Relaxed structures from a DFT study of Ir on Al's site in Al8SbAs7 (F-43m)

They can include metastable forms and reference structures, such as a clean host or a free molecule. Learned potentials proposed many of the starting structures, and made any amorphous part.

A periodic cell (Al63As56IrSb8, charge -1, atomic moments summing to 0.6 μB), relaxed in r2SCAN:
128
Lattice="-11.485 0 11.485 0 11.485 11.485 -11.485 11.485 0" pbc="T T T"
Sb -5.735 5.741 0.006
As -8.609 8.608 0.011
As -5.724 2.874 2.876
As -8.608 5.751 2.877
As -11.481 8.6 2.898
As -5.736 8.606 2.871
As -8.694 11.352 2.947
As -14.333 11.5 2.884
Al -4.287 4.316 4.313
Al -7.158 7.175 4.318
Al -12.861 12.951 4.283
Al -10.06 9.986 4.395
As -8.606 2.877 5.747
As -5.722 5.745 5.743
Sb -17.215 11.486 5.742
Sb -5.744 11.488 5.745
As -8.632 14.349 5.742
As -14.338 14.356 5.732
As -8.59 8.579 5.782
As -11.498 11.478 5.754
Al -7.159 4.321 7.17
Al -9.996 7.242 7.242
Al -4.298 7.181 7.181
Al -12.929 10.06 7.181
Al -10.062 12.909 7.172
Al -15.72 12.993 7.229
Al -12.981 15.739 7.238
Al -7.225 9.987 7.254
As -11.486 2.899 8.586
As -5.737 2.875 8.601
As -8.591 5.78 8.579
As -11.503 8.617 8.616
As -5.708 8.627 8.632
As -14.373 11.479 8.623
As -8.614 11.49 8.62
As -11.486 14.353 8.619
As -5.746 14.355 8.617
As -14.346 17.244 8.626
As -8.615 17.217 8.616
Al -10.063 4.389 9.979
Al -7.223 7.247 9.99
Al -9.994 9.988 9.99
Al -18.696 12.954 10.044
Al -12.992 12.979 9.994
Al -15.737 15.738 9.985
Al -12.933 7.182 10.057
Al -15.831 10.07 10.067
Al -4.28 10.066 10.069
Al -7.17 12.914 10.058
Al -10.059 15.794 10.057
Al -12.907 18.677 10.063
As -8.711 2.927 11.35
As -14.338 2.881 11.5
As -11.5 5.753 11.47
As -14.376 8.624 11.476
As -8.613 8.615 11.49
As -17.28 11.494 11.487
Sb -11.491 11.485 11.486
As -5.731 11.491 11.493
As -14.371 14.355 11.494
As -8.612 14.357 11.485
Sb -17.234 17.222 11.492
As -11.486 17.229 11.493
As -14.309 20.138 11.503
Sb -22.806 11.611 11.601
Al -12.859 4.278 12.946
Al -10.062 7.166 12.906
Al -7.169 10.054 12.915
Al -15.835 12.914 12.909
Al -4.286 12.92 12.922
Al -18.796 15.705 12.932
Al -12.925 15.793 12.916
Al -10.054 18.666 12.926
Al -15.721 7.23 12.992
Al -12.993 9.991 12.979
Al -18.695 10.058 12.955
Ir -21.194 12.985 12.995
Al -9.992 12.979 12.981
Al -7.231 15.733 12.987
Al -15.723 18.733 12.969
Al -12.9 21.535 13
As -22.891 14.247 14.248
As -8.634 5.736 14.348
As -14.372 11.496 14.348
As -17.288 14.339 14.338
As -14.335 5.73 14.351
As -11.485 8.614 14.35
As -5.745 8.612 14.355
As -8.61 11.482 14.358
As -11.491 14.359 14.358
As -14.377 17.209 14.355
Al -12.978 7.233 15.738
Al -15.734 9.986 15.736
Al -18.788 12.934 15.713
Al -7.227 12.982 15.735
Al -21.51 15.679 15.682
Al -9.989 15.738 15.737
Al -12.998 18.71 15.732
Al -15.723 21.48 15.725
Al -10.059 10.053 15.792
Al -12.927 12.916 15.79
Al -15.843 15.774 15.771
Al -18.672 18.644 15.778
As -14.344 8.623 17.242
As -8.615 8.609 17.213
As -11.487 11.492 17.224
As -14.378 14.357 17.206
Sb -22.958 17.214 17.217
As -17.243 17.221 17.221
Sb -11.492 17.232 17.227
As -14.365 20.096 17.235
Al -18.673 15.78 18.65
Al -12.906 10.062 18.673
Al -10.053 12.925 18.658
Al -15.718 12.973 18.738
Al -13.001 15.736 18.702
Al -21.477 18.724 18.724
Al -15.81 18.656 18.656
Al -18.724 21.476 18.711
As -14.308 11.501 20.139
As -8.607 11.492 20.081
As -14.368 17.233 20.095
As -22.959 20.121 20.121
As -17.234 20.098 20.098
Al -12.902 13.004 21.528
Al -15.726 15.726 21.484
Al -18.724 18.717 21.484
Al -21.456 21.513 21.508

A periodic cell (Al63As56IrSb8, charge +1, atomic moments summing to 0.6 μB), relaxed in r2SCAN:
128
Lattice="-11.485 0 11.485 0 11.485 11.485 -11.485 11.485 0" pbc="T T T"
As -2.879 2.879 0.004
As -2.873 0.01 2.871
As -5.734 2.874 2.871
As -8.609 5.741 2.872
As -5.744 8.611 2.877
As -8.655 11.426 2.905
Al -4.305 4.308 4.306
Al -7.169 7.163 4.31
Al -12.895 12.891 4.296
Al -10.08 9.995 4.361
Sb -5.743 0.006 5.735
As -8.609 2.875 5.739
As -2.852 2.868 5.72
As -5.732 5.74 5.742
Sb -0.001 5.728 5.728
As -14.358 8.615 5.748
As -11.484 11.479 5.75
Sb -5.744 11.479 5.74
As -8.594 8.597 5.754
As -8.617 14.351 5.759
Al -7.172 4.311 7.164
Al -10.001 7.241 7.234
Al -4.304 7.175 7.172
Al -12.925 10.053 7.18
Al -10.057 12.911 7.185
Al -15.73 12.976 7.232
Al -12.975 15.725 7.239
Al -7.233 9.99 7.25
As -5.756 2.874 8.618
As -14.36 5.754 8.607
As -8.599 5.757 8.594
As -2.865 5.75 8.612
As -17.227 8.617 8.612
As -11.491 8.62 8.611
As -5.721 8.617 8.618
As 0 8.635 8.634
As -14.362 11.483 8.615
As -8.612 11.49 8.617
As -11.481 14.352 8.617
As -5.75 14.353 8.614
As -8.617 17.218 8.614
Al -10.091 4.37 9.995
Al -12.931 7.194 10.042
Al -7.234 7.248 9.989
Al -9.992 9.994 9.99
Al -12.981 12.977 9.993
Al -15.728 15.73 9.988
Al -15.808 10.06 10.052
Al -4.3 10.061 10.059
Al -18.68 12.908 10.05
Al -7.176 12.918 10.058
Al -10.055 15.792 10.055
Al -12.907 18.658 10.058
As -8.708 2.912 11.469
Sb -5.749 5.736 11.478
As -11.491 5.771 11.467
As -14.365 8.626 11.476
As -8.611 8.621 11.486
As -17.247 11.492 11.487
Sb -11.484 11.488 11.482
As -5.738 11.487 11.482
As -14.359 14.355 11.489
As -8.615 14.357 11.48
As -11.485 17.223 11.486
Sb -5.743 17.223 11.484
As -14.326 20.121 11.483
As -8.613 20.081 11.496
Sb -22.883 11.579 11.57
Al -12.916 4.331 12.874
Al -10.059 7.192 12.905
Al -18.656 10.03 12.902
Al -7.174 10.061 12.912
Al -15.799 12.916 12.91
Al -4.317 12.92 12.915
Al -12.918 15.792 12.915
Al -10.053 18.64 12.921
Al -15.731 7.236 12.968
Al -12.981 9.998 12.972
Ir -21.356 12.985 13.022
Al -9.992 12.979 12.976
Al -18.743 15.737 12.999
Al -7.237 15.729 12.977
Al -15.728 18.728 12.981
Al -12.955 21.484 13.023
As -11.427 2.842 14.268
As -8.616 5.774 14.35
As -11.482 8.621 14.349
As -5.748 8.619 14.348
As -14.359 11.494 14.35
As -17.236 14.35 14.346
As -14.348 5.734 14.353
As -8.613 11.482 14.352
As -11.49 14.357 14.351
As -14.363 17.216 14.351
As -11.476 20.077 14.365
Al -12.972 7.241 15.724
Al -15.722 9.991 15.729
Al -18.738 12.991 15.73
Al -7.237 12.981 15.725
Al -21.431 15.725 15.715
Al -9.993 15.731 15.727
Al -12.995 18.71 15.736
Al -15.735 21.47 15.734
Al -10.055 10.06 15.788
Al -12.917 12.92 15.786
Al -15.81 15.795 15.789
Al -18.653 18.668 15.797
As -14.346 8.614 17.235
As -8.618 8.619 17.215
As -11.487 11.49 17.22
As -14.363 14.355 17.208
As -17.231 17.228 17.225
Sb -11.485 17.228 17.221
Al -10.055 12.925 18.638
Al -12.907 10.061 18.657
Al -15.723 12.987 18.728
Al -12.997 15.742 18.702
Al -18.656 15.797 18.66
Al -21.465 18.725 18.721
Al -15.802 18.662 18.655
Al -18.718 21.473 18.711
As -14.326 11.487 20.121
As -8.615 11.499 20.081
As -11.48 14.373 20.069
Al -12.956 13.03 21.482
Al -15.737 15.739 21.462
Al -18.717 18.714 21.467
Al -21.428 21.485 21.486

A periodic cell (Al31As28IrSb4, charge +2), relaxed in HSE06:
64
Lattice="0 11.485 0 -11.485 0 0 0 0 11.485" pbc="T T T"
Sb -11.425 0.073 0.033
As -8.689 2.81 0.055
Al -4.324 1.434 1.424
Al -1.468 4.343 1.369
Al -10.065 7.175 1.424
Al -7.156 10.031 1.369
Ir -9.999 1.499 1.547
Al -7.252 4.247 1.531
Al -4.264 7.235 1.462
Al -1.504 9.994 1.526
As -8.629 0.038 2.839
As -11.461 2.869 2.838
As -2.885 0.017 2.858
As -5.723 2.886 2.861
As -2.878 5.743 2.865
As -8.612 5.776 2.861
As -11.482 8.613 2.858
As -5.756 8.62 2.865
Al -7.228 1.566 4.248
Al -9.932 4.27 4.248
Al -1.509 7.248 4.238
Al -4.251 9.99 4.238
Al -1.466 1.399 4.323
Al -4.317 4.324 4.311
Al -7.174 7.182 4.311
Al -10.1 10.034 4.323
As -0.009 0.006 5.735
As -2.878 2.879 5.724
As -5.749 5.749 5.738
Sb -0.02 5.74 5.719
As -8.62 8.621 5.724
As -2.881 8.618 5.741
Sb -5.758 11.479 5.72
As -8.617 2.882 5.761
Al -10.065 1.433 7.156
Al -4.267 1.51 7.233
Al -7.175 4.324 7.178
Al -1.514 4.261 7.225
Al -9.989 7.232 7.232
Al -4.321 7.178 7.165
Al -7.238 9.985 7.225
Al -1.442 10.056 7.158
As -8.617 0.016 8.583
As -11.483 2.881 8.583
As -5.773 2.875 8.621
As -8.624 5.726 8.621
As -2.882 5.758 8.606
As -5.74 8.617 8.606
As -0.02 8.633 8.616
As -2.866 11.479 8.616
Al -7.177 1.386 10.035
Al -1.515 1.565 9.96
Al -10.113 4.322 10.035
Al -4.267 4.259 9.975
Al -7.24 7.232 9.975
Al -1.448 7.183 10.044
Al -9.934 9.984 9.96
Al -4.316 10.051 10.044
As -5.739 0.004 11.473
As -2.895 2.876 11.484
Sb -5.775 5.724 11.472
As -0.01 5.76 11.473
As -8.623 8.604 11.484
As -2.861 8.638 11.472

A periodic cell (Al31As28IrSb4), relaxed in HSE06:
64
Lattice="0 11.485 0 -11.485 0 0 0 0 11.485" pbc="T T T"
As -5.776 0.006 0.006
As -2.884 2.862 0.012
As -11.483 5.718 0.002
As -8.624 8.603 0.012
As -2.835 8.653 0.007
Sb -11.364 0.121 0.129
Al -4.329 1.419 1.437
Ir -9.82 1.64 1.448
Al -1.388 4.237 1.434
Al -10.068 7.159 1.437
Al -7.251 10.093 1.441
Al -7.249 4.241 1.451
Al -4.234 7.251 1.481
Al -1.453 10.032 1.522
As -8.813 0.023 2.884
As -11.44 2.68 2.862
As -5.771 2.86 2.855
As -8.623 5.722 2.856
As -2.867 5.701 2.855
As -5.78 8.619 2.857
As -0.012 8.588 2.886
As -2.895 11.476 2.884
Al -7.301 1.496 4.222
Al -9.983 4.189 4.22
Al -1.518 7.209 4.249
Al -4.273 9.97 4.249
Al -1.456 1.386 4.346
Al -4.334 4.293 4.295
Al -7.189 7.153 4.298
Al -10.103 10.013 4.361
Sb -5.764 0.002 5.723
As -2.879 2.874 5.724
Sb -11.483 5.72 5.72
As -5.744 5.739 5.732
As -8.608 8.602 5.732
As -8.617 2.869 5.768
As -2.883 8.602 5.753
As -0.031 11.455 5.784
Al -10.067 1.42 7.173
Al -4.238 1.496 7.226
Al -1.508 4.248 7.226
Al -7.17 4.315 7.172
Al -9.991 7.248 7.225
Al -4.321 7.166 7.178
Al -7.236 9.981 7.23
Al -1.455 10.034 7.21
As -8.608 0.005 8.597
As -11.484 2.88 8.595
As -5.721 2.879 8.587
As -8.605 5.77 8.582
As -2.867 5.755 8.617
As -5.731 8.62 8.619
As -0.005 8.624 8.651
As -2.864 11.483 8.653
Al -7.151 1.436 10
Al -1.456 1.52 10.023
Al -10.057 4.349 9.988
Al -4.246 4.251 9.99
Al -7.235 7.241 9.99
Al -9.966 10.028 10.022
Al -1.434 7.168 10.078
Al -4.323 10.056 10.081
As -8.573 2.936 11.319
Sb -5.729 5.758 11.478

A periodic cell (Al31As28IrSb4, charge -2, net moment 2 μB), relaxed in HSE06:
64
Lattice="0 11.485 0 -11.485 0 0 0 0 11.485" pbc="T T T"
As -2.874 2.865 0.003
As -0.008 5.717 0.001
As -8.622 8.612 0.002
As -5.775 11.481 0.003
Sb -11.328 0.155 0.149
Sb -5.77 5.716 0.052
Al -4.32 1.42 1.43
Al -10.067 7.166 1.43
Ir -9.764 1.687 1.51
Al -7.334 4.155 1.48
Al -1.405 4.251 1.474
Al -4.244 7.241 1.478
Al -7.235 10.076 1.476
Al -1.432 10.054 1.454
As -11.471 2.771 2.849
As -5.765 2.846 2.865
As -8.64 5.725 2.867
As -2.877 5.731 2.863
As -5.751 8.608 2.864
As -0.011 8.611 2.868
As -8.713 11.475 2.874
As -2.873 11.478 2.867
Al -7.305 1.455 4.206
Al -10.031 4.183 4.205
Al -1.499 7.223 4.247
Al -4.261 9.99 4.247
Al -1.432 1.446 4.297
Al -4.333 4.294 4.29
Al -7.19 7.154 4.291
Al -10.047 10.04 4.311
Sb -5.744 0.016 5.74
As -8.624 2.864 5.744
As -2.885 2.876 5.726
Sb -11.472 5.74 5.739
As -5.752 5.732 5.734
As -8.607 8.597 5.732
As -2.878 8.609 5.749
As -0.016 11.472 5.74
Al -10.065 1.422 7.169
Al -4.229 1.5 7.237
Al -7.188 4.298 7.171
Al -1.509 4.251 7.224
Al -4.321 7.166 7.177
Al -9.988 7.256 7.236
Al -7.234 9.98 7.226
Al -1.438 10.051 7.187
As -5.728 2.871 8.591
As -0.02 2.867 8.598
As -2.883 5.745 8.624
As -8.613 5.762 8.587
As -5.741 8.605 8.625
As -0.007 8.627 8.636
As -8.621 11.468 8.6
As -2.859 11.481 8.639
Al -7.179 1.436 10.013
Al -10.056 4.321 10.003
Al -4.272 4.25 10.013
Al -7.236 7.216 10.013
Al -10.029 10.044 10.05
Al -1.439 1.458 10.052
Al -1.435 7.168 10.067
Al -4.322 10.055 10.069
As -8.574 2.931 11.299
As -2.852 8.636 11.481

A periodic cell (Al31As28IrSb4, charge +1, net moment 1 μB), relaxed in HSE06 with forces of up to 0.20 eV/Å left:
64
Lattice="0 11.485 0 -11.485 0 0 0 0 11.485" pbc="T T T"
As -2.889 2.866 0.007
As -8.622 8.599 0.008
Sb -11.414 0.073 0.08
Al -4.326 1.422 1.431
Al -1.428 4.289 1.397
Al -10.066 7.162 1.431
Al -7.198 10.06 1.397
Ir -9.928 1.559 1.515
Al -7.252 4.236 1.487
Al -4.245 7.243 1.48
Al -1.492 9.996 1.529
As -8.715 0.013 2.87
As -2.891 0.001 2.872
As -11.474 2.773 2.87
As -5.742 2.872 2.856
As -8.616 5.746 2.856
As -2.869 5.716 2.862
As -5.772 8.619 2.862
As -0.002 8.596 2.872
Al -7.265 1.538 4.231
Al -9.95 4.223 4.231
Al -1.514 7.229 4.243
Al -4.259 9.974 4.243
Al -1.47 1.385 4.343
Al -4.323 4.305 4.304
Al -7.182 7.164 4.304
Al -10.104 10.018 4.343
Sb -5.763 -0.001 5.721
As -2.881 2.873 5.728
As -5.745 5.743 5.734
Sb -0.004 5.725 5.721
As -8.615 8.607 5.728
As -2.879 8.609 5.749
As -8.616 2.872 5.769
As -0.018 11.47 5.761
Al -10.066 1.423 7.168
Al -4.249 1.503 7.237
Al -1.511 4.247 7.231
Al -7.169 4.319 7.174
Al -9.985 7.239 7.237
Al -4.318 7.17 7.172
Al -7.241 9.977 7.231
Al -1.446 10.042 7.186
As -8.609 0.012 8.591
As -11.477 2.879 8.592
As -5.747 2.877 8.604
As -8.611 5.741 8.604
As -2.872 5.755 8.611
As -5.732 8.616 8.611
As -0.01 8.627 8.636
As -2.86 11.478 8.636
Al -7.163 1.418 10.019
Al -1.485 1.545 9.99
Al -10.07 4.325 10.019
Al -4.25 4.251 9.979
Al -7.237 7.238 9.979
Al -9.943 10.003 9.99
Al -1.438 7.171 10.061
Al -4.317 10.05 10.061
As -8.631 2.857 11.437
As -5.753 0.004 11.477
Sb -5.749 5.739 11.477
As 0.001 5.735 11.477
As -2.852 8.636 11.479

A periodic cell (Al31As28IrSb4, charge -4), relaxed in HSE06 with forces of up to 0.14 eV/Å left:
64
Lattice="0 11.485 0 -11.485 0 0 0 0 11.485" pbc="T T T"
As -0.013 5.715 0.001
As -2.834 8.652 0.027
As -5.771 11.472 0.001
Sb -5.921 5.565 0.192
Sb -11.136 0.349 0.35
Al -4.325 1.42 1.446
Al -1.504 4.307 1.449
Al -10.065 7.161 1.446
Al -4.295 7.19 1.435
Al -7.179 9.981 1.449
Al -1.361 10.125 1.439
Al -7.684 3.801 1.699
Ir -9.492 1.994 1.991
As -0.223 2.828 2.838
As -8.658 11.262 2.838
As -5.707 2.858 2.888
As -8.628 5.779 2.887
As -2.906 5.774 2.882
As -5.711 8.579 2.881
As -0.042 8.591 2.871
As -2.895 11.443 2.871
Al -7.671 1.693 3.828
Al -9.794 3.816 3.829
Al -1.493 1.428 4.309
Al -4.314 4.294 4.314
Al -7.191 7.172 4.314
Al -1.461 7.176 4.307
Al -10.058 9.993 4.309
Al -4.31 10.025 4.307
Sb -5.862 0.165 5.617
Sb -11.322 5.624 5.616
As -0.011 11.476 5.727
As -8.61 2.875 5.788
As -2.902 2.866 5.771
As -5.747 5.739 5.759
As -8.62 8.583 5.771
As -2.87 8.616 5.758
Al -10.055 1.43 7.168
Al -4.261 1.434 7.232
Al -7.191 4.295 7.201
Al -1.469 4.309 7.165
Al -10.051 7.225 7.232
Al -4.306 7.179 7.204
Al -7.176 10.017 7.165
Al -1.428 10.056 7.207
As -5.719 2.859 8.595
As -0.048 2.873 8.577
As -2.877 5.736 8.637
As -8.627 5.767 8.595
As -5.75 8.608 8.636
As -8.612 11.438 8.577
As -2.803 0.016 8.694
As -11.469 8.682 8.694
Al -7.191 1.423 9.992
Al -10.063 4.295 9.992
Al -4.337 4.29 10.044
Al -7.195 7.149 10.044
Al -1.354 1.469 10.144
Al -1.436 7.188 10.069
Al -4.297 10.05 10.069
Al -10.017 10.132 10.144
As -8.679 2.807 11.256
As -2.909 2.87 11.462
As -8.616 8.576 11.462

A periodic cell (Al31As28IrSb4, charge -3, net moment 1 μB), relaxed in HSE06:
64
Lattice="0 11.485 0 -11.485 0 0 0 0 11.485" pbc="T T T"
As -2.865 2.862 0.003
As -2.845 8.647 0.014
Sb -5.938 5.575 0.213
Sb -11.166 0.276 0.254
Al -4.309 1.416 1.435
Al -10.056 7.156 1.431
Al -4.272 7.173 1.431
Al -7.192 9.981 1.433
Al -1.374 10.106 1.425
Al -1.371 4.236 1.469
Ir -9.385 1.779 1.742
Al -7.692 3.777 1.704
As -11.346 2.835 2.856
As -5.694 2.848 2.872
As -8.661 5.736 2.901
As -2.857 5.714 2.852
As -5.697 8.591 2.869
As -0.042 8.582 2.855
As -8.66 11.211 2.928
As -2.849 11.479 2.861
Al -7.732 1.754 3.748
Al -1.378 1.468 4.248
Al -1.56 7.256 4.244
Al -10.089 4.31 4.309
Al -4.303 4.285 4.291
Al -7.172 7.152 4.278
Al -4.325 10.087 4.29
Al -10.098 9.946 4.352
Sb -5.899 0.202 5.596
As -2.868 2.85 5.71
As -8.658 2.912 5.739
As -5.732 5.729 5.731
As -8.586 8.576 5.747
As -0.013 11.468 5.731
Sb -0.078 5.83 5.82
As -2.921 8.656 5.751
Al -10.053 1.426 7.153
Al -4.256 1.433 7.192
Al -1.569 4.246 7.24
Al -7.167 4.277 7.159
Al -4.323 7.178 7.189
Al -7.161 10.03 7.153
Al -1.445 10.06 7.196
Al -9.976 7.285 7.275
As -5.697 2.861 8.588
As -0.051 2.859 8.565
As -8.591 5.755 8.566
As -5.752 8.607 8.624
As -8.61 11.444 8.562
As -2.831 0.009 8.668
As -2.925 5.741 8.665
As -0.001 8.667 8.671
Al -10.098 4.345 9.927
Al -7.183 1.417 9.972
Al -7.184 7.149 10.04
Al -1.381 1.45 10.105
Al -4.344 4.281 10.093
Al -1.448 7.183 10.067
Al -4.312 10.046 10.06
Al -10.016 10.093 10.086
As -8.637 2.926 11.16
As -8.618 8.575 11.448
As -0.006 5.723 11.468
As -5.777 11.475 11.482

A periodic cell (Al31As28IrSb4, net moment 2 μB), relaxed in HSE06:
64
Lattice="0 11.485 0 -11.485 0 0 0 0 11.485" pbc="T T T"
As -2.891 2.881 0.002
As -8.605 8.595 0.002
Sb -11.4 0.086 0.091
Al -4.322 1.425 1.427
Al -1.46 4.327 1.42
Al -10.061 7.164 1.427
Al -7.159 10.027 1.42
Al -7.263 4.223 1.469
Al -4.247 7.239 1.478
Al -1.474 10.012 1.516
Ir -9.948 1.538 1.582
As -0.061 2.841 2.832
As -8.645 11.426 2.832
As -2.886 0.003 2.874
As -5.751 2.867 2.857
As -8.619 5.735 2.856
As -2.888 5.744 2.874
As -11.483 8.6 2.874
As -5.742 8.598 2.874
Al -7.266 1.486 4.213
Al -10 4.22 4.213
Al -1.457 1.427 4.316
Al -4.328 4.302 4.305
Al -7.184 7.158 4.305
Al -1.504 7.232 4.252
Al -10.06 10.029 4.316
Al -4.255 9.982 4.252
Sb -5.752 0.001 5.732
As -8.625 2.862 5.73
As -2.886 2.874 5.739
As -5.748 5.738 5.739
Sb 0 5.734 5.732
As -8.612 8.6 5.739
As -0.003 11.483 5.729
As -2.869 8.617 5.757
Al -10.061 1.425 7.164
Al -4.25 1.498 7.243
Al -7.184 4.302 7.161
Al -1.503 4.251 7.231
Al -9.988 7.236 7.243
Al -4.315 7.171 7.172
Al -7.235 9.983 7.231
Al -1.425 10.062 7.176
As -8.606 0.01 8.599
As -2.846 0.003 8.636
As -11.476 2.881 8.599
As -5.755 2.871 8.604
As -8.615 5.731 8.604
As -2.87 5.756 8.614
As -11.483 8.64 8.636
As -5.73 8.616 8.614
Al -7.18 1.435 10.049
Al -1.466 1.532 10.02
Al -10.051 4.306 10.049
Al -4.262 4.253 9.978
Al -7.233 7.224 9.978
Al -9.954 10.02 10.02
Al -1.429 7.18 10.057
Al -4.306 10.057 10.057
As -8.657 2.829 11.466
Sb -5.75 5.737 11.481
As -0.004 5.738 11.477
As -2.848 8.638 11.482
As -5.748 11.482 11.477

A periodic cell (Al31As28IrSb4, charge -2), relaxed in HSE06:
64
Lattice="0 11.485 0 -11.485 0 0 0 0 11.485" pbc="T T T"
As -2.855 2.868 0.013
As -8.617 8.631 0.013
As -2.853 8.632 0.003
Sb -11.256 0.23 0.186
Sb -5.948 5.537 0.271
Al -4.308 1.435 1.444
Al -10.05 7.178 1.443
Al -4.295 7.191 1.416
Al -1.403 10.082 1.413
Ir -9.59 1.895 1.486
Al -1.347 4.236 1.453
Al -7.25 10.139 1.453
Al -7.779 3.706 1.768
As -2.834 5.74 2.842
As -5.746 8.652 2.842
As -2.845 -0.001 2.854
As -8.69 0.161 2.908
As -11.325 2.795 2.907
As -5.735 2.839 2.9
As -8.646 5.75 2.899
As -0.001 8.64 2.854
Al -1.483 7.247 4.239
Al -4.238 10.002 4.239
Al -1.386 1.433 4.281
Al -7.217 1.487 4.308
Al -9.998 4.267 4.307
Al -4.31 4.321 4.268
Al -7.165 7.176 4.268
Al -10.053 10.1 4.281
As -2.854 2.885 5.677
As -5.731 5.754 5.725
As -8.601 8.631 5.677
As -2.873 8.612 5.749
As -8.588 2.897 5.793
Sb -0.021 5.782 5.799
Sb -5.703 11.464 5.8
As -0.009 11.477 5.76
Al -10.049 1.436 7.175
Al -4.176 1.519 7.231
Al -7.153 4.333 7.2
Al -1.554 4.261 7.237
Al -4.313 7.173 7.192
Al -9.967 7.309 7.231
Al -7.225 9.931 7.237
Al -1.436 10.05 7.197
As -5.669 2.898 8.586
As -0.051 2.866 8.569
As -8.588 5.817 8.586
As -8.62 11.434 8.569
As -2.841 0 8.653
As -2.917 5.739 8.665
As -5.747 8.569 8.665
As 0 8.644 8.653
Al -7.132 1.39 9.91
Al -10.096 4.354 9.909
Al -1.419 1.453 10.067
Al -4.332 4.307 10.12
Al -7.178 7.153 10.121
Al -1.441 7.173 10.065
Al -4.312 10.045 10.066
Al -10.033 10.067 10.067
As -8.495 2.991 11.055
As -5.756 0.019 11.471
As -11.467 5.73 11.471

A periodic cell (Al31As28IrSb4, charge -1, net moment 3 μB), relaxed in HSE06:
64
Lattice="0 11.485 0 -11.485 0 0 0 0 11.485" pbc="T T T"
Sb -5.752 5.734 0.014
Sb -11.42 0.067 0.065
Al -4.319 1.426 1.426
Al -1.438 4.298 1.438
Al -10.06 7.168 1.426
Al -7.188 10.048 1.438
Al -7.272 4.214 1.476
Al -4.249 7.237 1.483
Al -1.472 10.014 1.467
Ir -9.944 1.542 1.567
As -2.872 0.001 2.861
As -5.745 2.867 2.863
As -0.022 2.869 2.869
As -8.619 5.741 2.863
As -2.878 5.742 2.87
As -5.744 8.608 2.87
As 0 8.615 2.861
As -8.617 11.464 2.869
Al -7.26 1.483 4.225
Al -10.003 4.226 4.225
Al -1.49 7.234 4.245
Al -4.252 9.996 4.245
Al -1.437 1.442 4.297
Al -4.321 4.303 4.303
Al -7.183 7.165 4.303
Al -10.044 10.049 4.297
Sb -5.739 0.011 5.74
As -8.619 2.867 5.74
As -2.88 2.872 5.736
Sb -11.475 5.747 5.74
As -5.749 5.737 5.739
As -8.614 8.606 5.736
As -2.873 8.613 5.743
As -0.003 11.483 5.727
Al -10.06 1.426 7.168
Al -4.248 1.501 7.243
Al -7.184 4.302 7.172
Al -1.495 4.25 7.227
Al -9.986 7.238 7.243
Al -4.316 7.171 7.17
Al -7.236 9.992 7.226
Al -1.43 10.056 7.168
As -8.617 -0.001 8.607
As -5.752 2.87 8.612
As -0.002 2.869 8.607
As -8.617 5.734 8.612
As -2.876 5.745 8.611
As -5.741 8.61 8.611
As -0.007 8.621 8.617
As -2.865 11.479 8.617
Al -1.471 1.478 10.014
Al -4.262 4.249 9.994
Al -7.237 7.224 9.994
Al -10.009 10.015 10.014
Al -7.197 1.441 10.056
Al -10.045 4.289 10.056
Al -1.433 7.171 10.053
Al -4.315 10.053 10.053
As -8.636 2.85 11.475
As -2.877 2.868 11.482
As -0.005 5.731 11.479
As -8.618 8.61 11.482
As -2.868 8.618 11.473
As -5.755 11.481 11.479

A periodic cell (Al31As28IrSb4, charge -1, net moment 1 μB), relaxed in HSE06:
64
Lattice="0 11.485 0 -11.485 0 0 0 0 11.485" pbc="T T T"
As -5.767 -0.001 0.008
As -2.888 2.886 0
As -0.002 5.719 0.008
Sb -5.736 5.751 0.001
As -8.6 8.598 0
As -2.841 8.645 0.007
Sb -11.372 0.114 0.147
Al -4.315 1.422 1.427
Al -7.26 4.227 1.45
Al -10.064 7.171 1.427
Ir -9.847 1.639 1.468
Al -1.42 4.271 1.462
Al -4.24 7.246 1.486
Al -1.459 10.027 1.518
Al -7.216 10.066 1.462
As -0.026 2.737 2.824
As -8.749 11.46 2.825
As -5.766 2.849 2.853
As -8.637 5.72 2.853
As -2.886 5.726 2.869
As -5.76 8.6 2.869
As -0.009 8.59 2.891
As -2.896 11.477 2.891
Al -7.304 1.457 4.198
Al -10.03 4.182 4.198
Al -1.451 1.43 4.317
Al -4.337 4.289 4.301
Al -7.197 7.149 4.301
Al -1.511 7.214 4.259
Al -10.056 10.035 4.317
Al -4.272 9.975 4.259
Sb -5.763 0.004 5.735
As -8.627 2.859 5.736
As -2.888 2.872 5.738
Sb -11.482 5.723 5.735
As -5.747 5.739 5.735
As -8.614 8.598 5.738
As -0.014 11.472 5.74
As -2.869 8.617 5.763
Al -10.065 1.421 7.167
Al -4.242 1.498 7.234
Al -1.507 4.244 7.232
Al -7.183 4.303 7.16
Al -9.988 7.245 7.234
Al -4.317 7.169 7.175
Al -7.242 9.98 7.232
Al -1.427 10.059 7.194
As -8.607 0.007 8.605
As -2.853 0.004 8.649
As -11.479 2.879 8.605
As -5.734 2.871 8.585
As -8.615 5.752 8.585
As -2.864 5.76 8.618
As -11.482 8.633 8.649
As -5.726 8.622 8.618
Al -7.161 1.446 10.027
Al -1.448 1.512 10.045
Al -10.04 4.325 10.027
Al -4.261 4.255 9.979
Al -7.232 7.225 9.979
Al -9.975 10.039 10.045
Al -1.426 7.172 10.077
Al -4.314 10.06 10.077
As -8.576 2.91 11.346
